DFT results

compound & system & theory & remark & log10 of the Eyring rate per bond in s⁻¹ (80 °C, 1 mol/L of preassociated etchant) \\
\hline
Si-N bond-breaking reaction in wet etching of silicon nitride by aqueous HF plus H$_{3}$O⁺ (cluster model SiF$_{3}$-N(SiH$_{3}$)$_{2}$) & 3 additional explicit water molecules, 1 M preassociated etchant, associative pathway & DLPNO-CCSD(T)/CBS//B3LYP-D4 plus ωB97M-V/SMD solvation & this method missed its lab check; the change with temperature is unreliable; ωB97M-V's Si-N barriers are far below those from measured etch rates & 3.3 \\